Relaxed structures from a DFT study of interstitial Cu in MgZn3Se4 (P-43m)

They can include metastable forms and reference structures, such as a clean host or a free molecule. Learned potentials proposed many of the starting structures, and made any amorphous part.

A periodic cell (CuMg6Se24Zn18, charge +2, net moment 1 μB), relaxed in HSE06 with forces of up to 0.10 eV/Å left:
49
Lattice="-5.7376 -5.7376 5.7376 -5.7376 5.7376 5.7376 -5.7376 0 -11.4751" pbc="T T T"
Se -7.251 -1.5 -9.935
Se -7.203 1.452 -7.207
Zn -8.607 -2.733 -5.708
Mg -5.74 0.025 -5.71
Zn -8.612 2.76 -5.735
Se -10.037 -4.264 -4.271
Se -7.176 -1.443 -4.245
Se -10.016 1.451 -4.245
Zn -8.567 0.011 -2.861
Zn -11.376 2.957 -2.912
Zn -11.554 -2.779 -2.789
Zn -5.71 -2.834 -2.838
Zn -2.882 0.018 -2.838
Zn -5.564 2.784 -2.743
Se -9.963 -1.473 -1.485
Se -7.212 1.53 -1.481
Se -7.178 -4.234 -1.449
Se -15.764 -1.425 -1.407
Se -4.275 -1.429 -1.434
Se -12.945 1.455 -1.401
Se -10.002 4.293 -1.422
Zn -8.565 -2.839 0.021
Cu -14.347 0.033 0.031
Mg -11.28 0.027 0.021
Mg -5.741 0.04 0.012
Mg -0.158 0.01 0.034
Zn -8.57 2.91 0.04
Se -9.986 -4.251 1.447
Se -12.975 -1.394 1.414
Se -7.194 -1.43 1.478
Se -9.962 1.526 1.507
Se -4.277 1.502 1.492
Se -7.196 4.322 1.497
Zn -5.835 2.815 2.826
Zn -5.764 -2.843 2.886
Zn -8.574 0.029 2.88
Zn -2.917 0.012 2.889
Zn -14.332 0.039 2.99
Se -7.238 -4.23 4.281
Se -10.002 -1.395 4.29
Se -4.298 -1.448 4.295
Se -7.213 1.49 4.316
Zn -8.634 -2.844 5.746
Mg -5.757 0.014 5.748
Zn -8.641 2.881 5.748
Mg -11.479 0.033 5.766
Se -7.217 -1.45 7.213
Se -10.03 1.498 7.234
Zn -8.625 0.025 8.539

A periodic cell (CuMg6Se24Zn18, charge +2, net moment 1 μB), relaxed in DD-RSH-CAM:
49
Lattice="-5.7376 -5.7376 5.7376 -5.7376 5.7376 5.7376 -5.7376 0 -11.4751" pbc="T T T"
Se -7.251 -1.485 -9.949
Se -7.194 1.442 -7.199
Zn -8.607 -2.703 -5.716
Mg -5.732 0.023 -5.707
Zn -8.616 2.737 -5.725
Se -10.036 -4.279 -4.277
Se -7.167 -1.435 -4.248
Se -10.022 1.439 -4.235
Zn -8.561 0.014 -2.85
Zn -11.38 2.968 -2.921
Zn -11.564 -2.772 -2.774
Zn -5.704 -2.839 -2.841
Zn -2.896 0.027 -2.848
Zn -5.594 2.794 -2.747
Se -9.962 -1.478 -1.479
Se -7.199 1.51 -1.455
Se -7.167 -4.238 -1.439
Se -15.767 -1.418 -1.406
Se -4.283 -1.418 -1.434
Se -12.928 1.449 -1.409
Se -10.012 4.283 -1.406
Zn -8.56 -2.845 0.03
Cu -14.323 0.018 0.038
Mg -11.268 0.021 0.018
Mg -5.739 0.04 0.018
Mg -0.194 0.011 0.027
Zn -8.564 2.902 0.044
Se -10.003 -4.245 1.444
Se -12.946 -1.402 1.427
Se -7.188 -1.42 1.475
Se -9.964 1.513 1.505
Se -4.28 1.504 1.487
Se -7.197 4.338 1.49
Zn -5.85 2.81 2.809
Zn -5.765 -2.842 2.884
Zn -8.569 0.028 2.887
Zn -2.916 0.018 2.886
Zn -14.334 0.028 3.035
Se -7.243 -4.229 4.277
Se -10.009 -1.393 4.291
Se -4.306 -1.432 4.29
Se -7.205 1.493 4.329
Zn -8.643 -2.84 5.738
Mg -5.75 0.02 5.75
Zn -8.648 2.889 5.745
Mg -11.474 0.031 5.763
Se -7.202 -1.457 7.192
Se -10.039 1.5 7.22
Zn -8.621 0.02 8.491

A periodic cell (CuMg6Se24Zn18, charge +1), relaxed in DD-RSH-CAM:
49
Lattice="-5.7376 -5.7376 5.7376 -5.7376 5.7376 5.7376 -5.7376 0 -11.4751" pbc="T T T"
Se -7.227 -1.456 -9.976
Se -7.198 1.462 -7.186
Zn -8.609 -2.785 -5.718
Mg -11.477 0.024 -5.721
Mg -5.735 0.023 -5.711
Zn -8.604 2.827 -5.716
Se -10.045 -4.253 -4.251
Se -12.935 -1.441 -4.268
Se -7.182 -1.439 -4.255
Se -10.016 1.466 -4.248
Zn -8.579 0.02 -2.852
Zn -11.419 2.943 -2.898
Zn -11.535 -2.788 -2.789
Zn -5.72 -2.844 -2.847
Zn -2.883 0.018 -2.847
Zn -5.661 2.838 -2.792
Se -9.982 -1.452 -1.456
Se -7.179 -4.248 -1.443
Se -15.769 -1.437 -1.432
Se -4.281 -1.429 -1.435
Se -12.915 1.478 -1.441
Se -7.193 1.49 -1.443
Se -10.013 4.293 -1.426
Zn -8.58 -2.851 0.024
Mg -11.374 0.022 0.023
Mg -5.736 0.028 0.022
Mg -0.104 0.025 0.02
Zn -8.584 2.894 0.028
Cu -14.338 0.039 0.051
Se -10.006 -4.253 1.466
Se -12.913 -1.442 1.482
Se -7.193 -1.431 1.475
Se -9.986 1.497 1.492
Se -4.278 1.493 1.483
Se -7.197 4.318 1.481
Zn -5.801 2.845 2.84
Zn -5.752 -2.844 2.884
Zn -8.587 0.022 2.886
Zn -2.895 0.018 2.89
Zn -14.34 0.027 2.954
Se -7.226 -4.239 4.285
Se -10.009 -1.417 4.296
Se -4.294 -1.438 4.296
Se -7.199 1.487 4.312
Zn -8.627 2.888 5.75
Zn -8.621 -2.841 5.751
Mg -11.474 0.025 5.757
Se -10.031 1.493 7.216
Zn -8.616 0.027 8.563

A periodic cell (CuMg6Se24Zn18, net moment 1 μB), relaxed in DD-RSH-CAM:
49
Lattice="-5.7376 -5.7376 5.7376 -5.7376 5.7376 5.7376 -5.7376 0 -11.4751" pbc="T T T"
Se -7.188 1.42 -7.231
Zn -8.596 -2.884 -5.906
Zn -8.598 2.786 -5.767
Mg -11.463 -0.029 -5.741
Mg -5.739 0.001 -5.739
Se -10.077 -4.262 -4.253
Se -10.017 1.429 -4.294
Se -7.226 -1.401 -4.249
Cu -7.656 -3.831 -3.821
Zn -2.812 -0.012 -2.897
Zn -5.711 2.781 -2.878
Zn -11.465 2.863 -2.941
Zn -11.486 -2.814 -2.813
Zn -8.672 0.003 -2.797
Se -12.947 1.446 -1.612
Se -15.711 -1.476 -1.473
Se -7.232 -4.259 -1.406
Se -10.131 -1.364 -1.351
Se -4.218 -1.434 -1.448
Se -7.178 1.428 -1.447
Se -10.051 4.209 -1.418
Zn -8.673 -2.812 0.005
Mg -5.728 -0.021 0.005
Zn -8.535 2.858 0.003
Mg -11.669 0.187 0.189
Se -9.983 -4.319 1.448
Se -7.173 -1.488 1.449
Se -4.265 1.452 1.435
Se -7.139 4.279 1.442
Se -12.945 -1.6 1.471
Se -9.88 1.452 1.483
Zn -5.717 -2.904 2.824
Zn -2.849 -0.009 2.817
Zn -14.365 -0.175 2.881
Zn -8.529 -0.036 2.885
Zn -11.315 2.871 2.869
Zn -5.701 2.861 2.857
Se -10.001 -1.488 4.238
Se -4.288 -1.45 4.216
Se -7.164 -4.289 4.253
Se -7.147 1.452 4.274
Zn -8.597 -2.899 5.699
Mg -11.446 -0.019 5.688
Zn -8.562 2.853 5.718
Se -10.004 1.448 7.138
Se -7.195 -1.499 7.154
Se -7.172 4.288 7.151
Zn -8.616 -0.043 8.517
Mg -11.441 -0.011 11.434

A periodic cell (CuMg6Se24Zn18, charge -1), relaxed in DD-RSH-CAM with forces of up to 0.11 eV/Å left:
49
Lattice="-5.7376 -5.7376 5.7376 -5.7376 5.7376 5.7376 -5.7376 0 -11.4751" pbc="T T T"
Se -9.925 -1.556 -7.185
Se -7.208 1.43 -7.248
Zn -8.353 -3.044 -5.867
Zn -8.588 2.786 -5.768
Mg -11.396 -0.086 -5.742
Mg -5.771 0.05 -5.708
Se -10.018 1.446 -4.308
Se -10.152 -4.266 -4.186
Se -7.251 -1.263 -4.19
Cu -7.717 -3.842 -3.746
Zn -11.461 2.899 -2.997
Zn -2.832 -0.029 -2.894
Zn -5.718 2.769 -2.893
Zn -11.472 -2.768 -2.754
Zn -8.715 0.046 -2.732
Se -12.89 1.358 -1.815
Se -15.712 -1.462 -1.48
Se -4.257 -1.495 -1.511
Se -7.295 -4.257 -1.365
Se -7.16 1.451 -1.416
Se -10.094 4.206 -1.381
Se -10.21 -1.268 -1.263
Zn -8.71 -2.756 -0.014
Mg -5.712 -0.052 -0.022
Mg -17.169 0.024 -0.036
Zn -8.513 2.886 0.009
Mg -11.898 0.476 0.38
Se -9.961 -4.3 1.449
Se -4.261 1.42 1.432
Se -12.952 -1.606 1.477
Se -7.134 -1.514 1.453
Se -9.758 1.4 1.461
Se -7.112 4.3 1.452
Zn -11.355 2.802 2.695
Zn -5.665 -2.902 2.847
Zn -2.864 -0.048 2.844
Zn -14.408 -0.188 2.883
Zn -8.464 -0.061 2.902
Zn -5.687 2.853 2.855
Se -7.164 -4.297 4.229
Se -9.999 -1.488 4.23
Se -7.089 1.43 4.3
Mg -11.47 0 5.647
Zn -8.602 -2.924 5.682
Zn -8.567 2.85 5.675
Se -7.18 -1.542 7.114
Se -10.02 1.447 7.094
Se -7.194 4.308 7.104
Zn -8.639 -0.084 8.421

A periodic cell (CuMg6Se24Zn18, charge +3), relaxed in DD-RSH-CAM:
49
Lattice="-5.7376 -5.7376 5.7376 -5.7376 5.7376 5.7376 -5.7376 0 -11.4751" pbc="T T T"
Se -7.192 1.475 -7.206
Zn -8.73 -2.735 -5.848
Zn -8.617 2.851 -5.753
Mg -5.737 0.032 -5.728
Mg -11.476 5.691 -5.732
Se -9.945 -4.287 -4.297
Se -7.179 -1.475 -4.294
Se -12.921 -1.446 -4.264
Se -10.021 1.471 -4.278
Se -12.921 4.264 -4.24
Zn -11.475 -2.906 -2.901
Zn -8.586 0.012 -2.909
Zn -2.836 0.017 -2.866
Zn -5.727 2.854 -2.852
Zn -5.622 -2.735 -2.753
Zn -14.364 -0.055 -2.847
Zn -11.477 2.834 -2.848
Se -9.917 -1.547 -1.564
Se -7.22 1.474 -1.472
Se -4.209 -1.378 -1.376
Se -12.943 1.455 -1.361
Se -10.067 4.242 -1.405
Mg -11.354 -0.178 -0.126
Zn -8.585 -2.912 -0.012
Mg -5.763 0.033 0.018
Zn -8.618 2.842 0.01
Se -7.219 -1.457 1.432
Se -12.919 -1.435 1.44
Cu -12.913 1.504 1.441
Se -10.001 -4.262 1.471
Se -10.116 1.456 1.455
Se -4.272 1.484 1.46
Se -7.224 4.276 1.452
Zn -5.767 -2.88 2.849
Zn -2.855 0.013 2.846
Zn -14.407 -0.144 2.94
Zn -8.634 -0.058 2.868
Zn -5.749 2.846 2.855
Se -4.358 -1.371 4.212
Se -12.901 1.448 4.213
Se -7.255 1.476 4.232
Se -7.17 -4.263 4.305
Se -10.017 -1.468 4.293
Se -4.298 4.26 4.276
Zn -8.596 -2.88 5.744
Mg -5.787 0.042 5.735
Mg -11.456 -0.032 5.76
Zn -8.587 2.844 5.771
Se -10.006 1.462 7.227

A periodic cell (CuMg6Se24Zn18, charge +3), relaxed in DD-RSH-CAM:
49
Lattice="-5.7376 -5.7376 5.7376 -5.7376 5.7376 5.7376 -5.7376 0 -11.4751" pbc="T T T"
Zn -8.568 0.043 -8.639
Se -7.18 1.474 -7.208
Zn -8.764 -2.652 -5.884
Zn -8.618 2.856 -5.755
Mg -5.732 0.058 -5.726
Mg -11.452 5.696 -5.717
Se -9.876 -4.304 -4.306
Se -7.175 -1.48 -4.301
Se -10.034 1.468 -4.272
Se -12.93 -1.459 -4.242
Se -12.913 4.248 -4.219
Zn -11.452 -2.911 -2.905
Zn -8.585 0.034 -2.906
Zn -2.814 0.05 -2.862
Zn -14.369 -0.041 -2.82
Zn -11.491 2.821 -2.824
Zn -5.576 -2.653 -2.728
Se -9.895 -1.563 -1.591
Se -7.221 1.481 -1.472
Se -10.095 4.207 -1.37
Se -4.183 -1.351 -1.347
Se -12.956 1.425 -1.272
Mg -11.328 -0.241 -0.149
Zn -8.578 -2.92 -0.042
Mg -5.773 0.06 0.013
Zn -8.633 2.829 0.02
Se -7.235 -1.469 1.421
Se -12.92 -1.447 1.442
Cu -12.921 1.487 1.447
Se -9.98 -4.269 1.463
Se -10.192 1.43 1.458
Se -4.271 1.498 1.468
Se -7.243 4.262 1.456
Zn -5.768 -2.876 2.827
Zn -8.664 -0.054 2.844
Zn -11.455 -2.878 2.875
Zn -5.751 2.871 2.852
Zn -14.448 -0.23 2.973
Se -12.888 1.427 4.129
Se -4.384 -1.343 4.175
Se -7.29 1.471 4.221
Se -7.148 -4.266 4.316
Se -10.012 -1.488 4.3
Se -4.311 4.237 4.284
Zn -8.574 -2.863 5.724
Mg -11.459 -0.028 5.737
Mg -5.793 0.068 5.729
Zn -8.582 2.857 5.788
Se -10.007 1.442 7.231
